HSE06 on r²SCAN geometries predicts that Al_Si at the perfect screw dislocation in SiC (F-43m, No. 216) (Burgers vector 1/2⟨110⟩, line along ⟨110⟩, core structure: glide set, reconstructed with a double period, one defect per 12.3 Å of line) (remark: the same calculation in r2SCAN missed its lab check in Si) has a binding energy to the dislocation (positive if they attract, Fermi level 0.49 eV above the valence band) of 1.48 eV and a binding energy to the dislocation (positive if they attract, Fermi level 2.23 eV above the valence band) of 0.56 eV.